Simulation summary

Compound, Space group, Functional, Result
Y2Fe17C2, "C2/m, #12", r2SCAN meta-GGA, nearest neighbours (Fe–C) 1.88 Å; nearest neighbours (Fe–Fe) 2.40 Å; nearest neighbours (Y–C) 2.51 Å
Cu2GeTe3, "Fdd2, #43", r²SCAN+rVV10, nearest neighbours (Cu–Te) 2.53 Å; nearest neighbours (Ge–Te) 2.60 Å
Ca6Ag2Sn7, "C2/m, #12", r2SCAN meta-GGA, nearest neighbours (Ag–Sn) 2.74 Å; nearest neighbours (Sn–Sn) 2.89 Å; nearest neighbours (Ca–Ag) 3.17 Å; nearest neighbours (Ca–Sn) 3.22 Å
K4NpTa3O12, Im-3m, r2SCAN meta-GGA, nearest neighbours (Ta–O) 1.95 Å; nearest neighbours (Np–O) 2.11 Å; nearest neighbours (K–O) 2.87 Å
LaZn3, Pmmn, r2SCAN meta-GGA, nearest neighbours (Zn–Zn) 2.58 Å; nearest neighbours (La–Zn) 3.22 Å
Cs3VO4, Pnma, r2SCAN meta-GGA, nearest neighbours (V–O) 1.71 Å; nearest neighbours (Cs–O) 2.92 Å
Pd5Te8Se2, "Cm, #8", r²SCAN+rVV10, nearest neighbours (Pd–Se) 2.57 Å; nearest neighbours (Pd–Te) 2.66 Å
BaPtOsO6, "P312, #149", r2SCAN meta-GGA, nearest neighbours (Os–O) 1.93 Å; nearest neighbours (Pt–O) 2.00 Å; nearest neighbours (Ba–O) 2.68 Å
ScCu2Al3, "P6/mmm, #191", r2SCAN meta-GGA, nearest neighbours (Cu–Al) 2.50 Å; nearest neighbours (Sc–Cu) 3.00 Å
CrPt2Cu, "P4/mmm, #123", r2SCAN meta-GGA, nearest neighbours (Cr–Pt) 2.68 Å; nearest neighbours (Pt–Cu) 2.68 Å
CoInPaS3, "Cmcm, #63", r2SCAN meta-GGA, nearest neighbours (Co–S) 2.28 Å; nearest neighbours (Pa–S) 2.68 Å; nearest neighbours (In–S) 3.17 Å
TiV4Ir5, "Pmma, #51", r2SCAN meta-GGA, nearest neighbours (V–V) 2.52 Å; nearest neighbours (V–Ir) 2.54 Å; nearest neighbours (Ti–Ti) 2.55 Å; nearest neighbours (Ti–Ir) 2.61 Å
Tb2TeS2, Immm, r²SCAN+rVV10, nearest neighbours (Tb–S) 2.72 Å; nearest neighbours (Tb–Te) 3.06 Å
TlBa2BiO6, "C2/m, #12", r2SCAN meta-GGA, nearest neighbours (Bi–O) 2.11 Å; nearest neighbours (Tl–O) 2.23 Å; nearest neighbours (Ba–O) 2.69 Å
TbV4Fe8, I4/mmm, r2SCAN meta-GGA, nearest neighbours (Fe–Fe) 2.37 Å; nearest neighbours (V–V) 2.45 Å; nearest neighbours (Tb–Fe) 3.08 Å
HgU2I6, "P-31m, #162", r²SCAN+rVV10, nearest neighbours (U–I) 3.14 Å; nearest neighbours (Hg–I) 3.63 Å